Calculated properties

| crystal | symmetry | system | functional | remark | result | experimental value |
|---|---|---|---|---|---|---|
| GeSn2N4 | #11 | - | r2SCAN | doubtful | hole effective mass m_h* harmonically averaged over directions 4.283 mₑ | - |
| KLaNbRuO6 | #216 | +3% uniaxial strain along [111], other dimensions held | SevenNet-l3i5 (machine-learned potential) | - | elastic strain energy -2.923 meV/atom; stress along the uniaxial loading direction (positive for tension) 2.985 GPa | - |
| PtCo2Ni | #123 | - | SCAN | doubtful: it includes the strain energy of another functional's geometry | formation energy from the elements -0.18 eV atom⁻¹ | - |
| tin | #59 | - | PBE | - | theoretical band gap 0.00 eV | Sn (α (gray tin)): band gap = 0.0 eV |
| MgZn2O3 | #44 | - | PBE+D3 | - | hole effective mass m_h* harmonically averaged over directions 0.659 mₑ | - |
| CoNi2As3 | #36 | - | PBE | - | formation energy from the elements -0.29 eV atom⁻¹ | - |
| ScInSi2O7 | #12 | - | PBE | - | formation energy from the elements -2.65 eV atom⁻¹ | - |
| tantalum diselenide | #194 | - | LDA | - | density of states N(E) averaged over approximately E_F ± 0.2 eV 0.823 states/eV per atom | - |
| CsSnClI2 | #47 | -0.5% uniaxial strain along [010] | revPBE | - | theoretical E_g (direct) 1.938 eV | - |
| 2H-copper scandium oxide | - | -2% biaxial strain in the (0001) plane | PBEsol | doubtful | hole effective mass m_h* harmonically averaged over directions 1.609 mₑ; average in-plane stress (σ_xx + σ_yy)/2 (tensile > 0) -5.139 GPa | - |
| Pb6O | #163 | -1% biaxial strain in the (0001) plane | PBEsol | - | density of states N(E) averaged over approximately E_F ± 0.4 eV 0.445 states/eV per atom; average in-plane stress (σ_xx + σ_yy)/2 (tensile > 0) -0.562 GPa | - |
| LiGaSSe | - | sheet, on the lattice of InGaSSe | PBE | doubtful | electron affinity 3.28 eV | - |